Simulation summary

Crystal, Symmetry, Functional, Remark, E_f [eV/atom]
CuAu-ordered CuAlSe2, P-4m2, HSE06+D3(BJ), doubtful: it includes the strain energy of another functional's geometry, -0.64